PBEsol gives the P adatom on the (0001) surface of Ru in P63/mmc (P at a mid-terrace fcc site, coordinated to 3 terrace Ru atoms, one P every 8.1 Å along the step direction, B-type step (close-packed, triangular microfacet), unreconstructed stepped (01-19) surface with alternating A/B steps and terraces averaging 10.5 Å wide) (remark: not checked against measurements; on a coarse k-mesh; may be a saddle) a relative energy (lowest-energy mid-terrace site set to zero) of 0.31 eV.

PBEsol gives adsorbed atomic Cu on the (100) surface of TiN in Fm-3m (unreconstructed, with the step along [010], on the vicinal (501) surface with terraces 10.5 Å wide, one Cu per 8.4 Å of step, with Cu in the terrace's middle, bonded to 1 Ti of the terrace) (remark: not checked against measurements; on a coarse k-mesh; may be a saddle) a relative energy (lowest-energy mid-terrace site set to zero) of 0.13 eV.